Calculations on CH2C(CH)O* + O* → CH2C(C)O* + OH* on Ru(0001) with RPBE//rev-vdW-DF2 yield an E_TS − E_IS, with the reactants adsorbed separately as the initial state of 1.52 eV.
Calculations on CH2C(O)CC(C)O* + O* → CHC(O)CC(C)O* + OH* on Mo(321) with optB88-vdW//rev-vdW-DF2 (remark: the same calculation in rev-vdW-DF2 missed its lab check) yield an E_TS − E_IS, with the reactants adsorbed separately as the initial state of 1.20 eV.
With rev-vdW-DF2, we obtain for CH3CHC(O)CHCHC* + O* → CH2CHC(O)CHCHC* + OH* on Rh(211) (remark: this method missed its lab check) an E_TS − E_IS, with the reactants adsorbed separately as the initial state of 1.24 eV.
With rev-vdW-DF2, we obtain for Ir(CH2CHCH2)(CO)3* + O* → Ir(CH2CHCH)(CO)3* + OH* on Ir(211) (remark: this method missed its lab check; the barrier may be far too high, as the path may not begin at the reactant's lowest pose; further bonds break past the saddle) an E_TS − E_IS, with the reactants adsorbed separately as the initial state of 1.90 eV.
Calculations on the reaction Ti(N(CH3)2)2Cl2* + Al(CH3)3* → Ti(N(CH3)2)2Cl* + Al(CH3)3Cl* on Al-terminated γ-TiAl(110) with RPBE//rev-vdW-DF2 (remark: the saddle is only one stage's, and another may be higher; DFT didn't follow the whole path) yield an E_TS − E_IS, with the reactants adsorbed separately as the initial state of 0.60 eV.